tetragonal cobalt distannide (110) on top of hexagonal cadmium bromide (0001) [4H polytype] was studied in r2SCAN+rVV10, where its shortest distance across the interface equals 3.58 Å and its interface dipole equals 0.13 eV.